AgPdPt2O6 (Cmmm) by r2SCAN => Ag spin moment magnitude (with SOC) 0.25 μ_B, net spin magnetisation including spin-orbit coupling 0.64 μB per formula unit
Li2SrNpBr8 (P-1) by r2SCAN+U => Np spin moment magnitude (with SOC) 2.83 μ_B, net spin magnetisation including spin-orbit coupling 2.88 μB per formula unit